Simulation summary

orthorhombic Ti₂GdNaO₆ (Pmn2₁), (210) surface plane by r2SCAN+U -> surface formation energy 1.20 J/m2
cubic Ba<sub>2</sub>CoH<sub>6</sub> (barium cobalt hydride) (Fm-3m, #225), (110) facet by DFT-r2SCAN -> surface formation energy 0.59 J/m2
HfTiZnN (Cmcm), (150) surface by DFT-r2SCAN -> surface formation energy 1.59 J/m2
orthorhombic CdHg<sub>2</sub>TeS<sub>2</sub> (Cmc2<sub>1</sub>, #36), (110) facet by r2SCAN+rVV10 -> surface formation energy 0.32 J/m2